Computed values

- Hg3SnTe2F6 in P-3m1, #164: r2SCAN, calibrated ¹¹⁹Sn isomer shift -0.26 mm/s
- CoSn6IrF6 in R-3, #148: r2SCAN+rVV10, calibrated ¹¹⁹Sn isomer shift 2.59 mm/s